- Cr₂ZrHf₂N₅ (space group I4/mmm): PBE density ρ 9.478 g/cm3, avg. NN distance rNN 2.094 Å, length of lattice vector a 3.155 Å, lattice parameter c 21.91 Å, Cr-site bond length averaged over the 6 nearest neighbours 2.176 Å
- Ti3AlSi2 (space group P63/mmc): PBE density ρ 3.621 g/cm3, avg. NN distance rNN 2.546 Å, length of lattice vector a 3.474 Å, lattice parameter c 19.90 Å, Si-site bond length averaged over the 6 nearest neighbours 2.507 Å
- A15 GaMo₃ (space group Pm-3n): PBE density ρ 9.713 g/cm3, avg. NN distance rNN 2.555 Å, length of lattice vector a 4.963 Å, Ga-site bond length averaged over the 12 nearest neighbours 2.774 Å; vs experiment: a = 4.943 Å (β-W type)
- Sn₂CaSrO₆ (space group Imm2): r2SCAN density ρ 5.902 g/cm3, avg. NN distance rNN 2.128 Å, length of lattice vector a 5.696 Å, lattice constant b 7.990 Å, lattice parameter c 5.701 Å, Sn-site bond length averaged over the 6 nearest neighbours 2.061 Å
- PdRuSi₂ (space group Pmn2₁): PBE density ρ 7.719 g/cm3, avg. NN distance rNN 2.424 Å, length of lattice vector a 3.122 Å, lattice constant b 5.619 Å, lattice parameter c 6.466 Å, Ru-site bond length averaged over the 10 nearest neighbours 2.670 Å
- Sn₂Co₂Ni (space group P3m1): LDA density ρ 9.449 g/cm3, avg. NN distance rNN 2.435 Å, length of lattice vector a 4.097 Å, lattice parameter c 5.004 Å, average Sn-site bond length (first coordination sphere) 2.602 Å
- Li₃SI (space group R3): PBE density ρ 2.810 g/cm3, avg. NN distance rNN 2.537 Å, length of lattice vector a 6.688 Å, lattice parameter c 8.228 Å, Li-site bond length averaged over the 2 nearest neighbours 2.373 Å
- Ga₂TeS (space group R-3m): r2SCAN density ρ 5.791 g/cm3, avg. NN distance rNN 2.736 Å, length of lattice vector a 3.931 Å, lattice parameter c 19.23 Å, Ga-site bond length averaged over the 6 nearest neighbours 2.781 Å
- MoNiSi4 (space group R-3m): PBEsol density ρ 5.197 g/cm3, avg. NN distance rNN 2.335 Å, length of lattice vector a 3.692 Å, lattice parameter c 21.67 Å, Mo-site bond length averaged over the 8 nearest neighbours 2.555 Å
- Al₃Cr₂Hf₃ (space group P6₃/mcm): PBEsol density ρ 9.145 g/cm3, avg. NN distance rNN 2.639 Å, length of lattice vector a 7.750 Å, lattice parameter c 5.030 Å, Cr-site bond length averaged over the 8 nearest neighbours 2.619 Å
- RuNbC2 (space group P-6m2), at 6 GPa: PBE density ρ 7.510 g/cm3, avg. NN distance rNN 2.070 Å, C-site bond length averaged over the 4 nearest neighbours 2.094 Å
- TiHfSi₄ (space group Amm2): PBEsol density ρ 6.283 g/cm3, avg. NN distance rNN 2.521 Å, length of lattice vector a 3.599 Å, lattice constant b 3.583 Å, Hf-site bond length averaged over the 10 nearest neighbours 2.756 Å
- GaBAl2N4 (space group P3m1): PBEsol density ρ 4.113 g/cm3, avg. NN distance rNN 1.772 Å, length of lattice vector a 3.015 Å, lattice parameter c 19.54 Å, B-site bond length averaged over the 4 nearest neighbours 1.739 Å
- TiZrS₄ (space group P4/nbm), starting space group: Pban: PBE density ρ 3.732 g/cm3, avg. NN distance rNN 2.397 Å, length of lattice vector a 6.297 Å, lattice parameter c 6.000 Å, closest interatomic contact involving titanium 2.339 Å
- FeCuC₂O₆ (space group R-3): PBE density ρ 4.051 g/cm3, avg. NN distance rNN 1.465 Å, length of lattice vector a 4.708 Å, lattice parameter c 15.33 Å, Cu-site bond length averaged over the 6 nearest neighbours 2.207 Å
- HgMn₂S₃ (space group Imm2), nonmagnetic calculation: PBE density ρ 5.872 g/cm3, avg. NN distance rNN 2.243 Å
- Cd5S3Se2 (space group R3m): PBEsol density ρ 5.208 g/cm3, avg. NN distance rNN 2.543 Å, length of lattice vector a 4.188 Å, lattice parameter c 51.39 Å, Cd-site bond length averaged over the 4 nearest neighbours 2.567 Å
- NbVO₄ (space group Cmmm): PBEsol density ρ 5.342 g/cm3, avg. NN distance rNN 1.971 Å, length of lattice vector a 6.568 Å, lattice constant b 6.660 Å, lattice parameter c 2.954 Å, closest interatomic contact involving vanadium 1.962 Å
- Zr4S5Se3 (space group P3m1): PBE+D3(BJ) density ρ 4.663 g/cm3, avg. NN distance rNN 2.596 Å, length of lattice vector a 3.667 Å, lattice parameter c 23.30 Å, Zr-site bond length averaged over the 6 nearest neighbours 2.602 Å
- HNiO₂ (space group C2/m): PBEsol density ρ 4.943 g/cm3, avg. NN distance rNN 1.552 Å, length of lattice vector a 11.00 Å, lattice constant b 2.814 Å, lattice parameter c 3.983 Å, lattice angle β of the conventional cell 90.01 degrees; vs experiment: HNiO2 (β): density 4.6 g/cm³
- AlV₃ (space group Pm-3n), antiferromagnetic order between adjacent (111) planes: PBE density ρ 5.382 g/cm3, avg. NN distance rNN 2.478 Å
- tantala (space group Pmmn), under 10 GPa pressure: PBEsol density ρ 7.895 g/cm3, avg. NN distance rNN 1.911 Å, closest interatomic contact involving tantalum 1.878 Å; vs experiment: Ta2O5 (rhombic) at ambient pressure: density 8.2 g/cm³
- MgAg₂GeS₄ (space group Aem2): PBEsol density ρ 4.202 g/cm3, avg. NN distance rNN 2.321 Å, length of lattice vector a 7.965 Å, lattice constant b 8.020 Å, lattice parameter c 10.91 Å
- cesium lead bromide (space group Amm2): PBE density ρ 4.582 g/cm3, avg. NN distance rNN 3.176 Å, length of lattice vector a 6.087 Å, lattice constant b 11.75 Å, lattice parameter c 11.75 Å, closest interatomic contact involving lead 3.024 Å; vs experiment: CsPbBr3 (orthorhombic, Pnma): density 4.87 g/cm³ (300 K)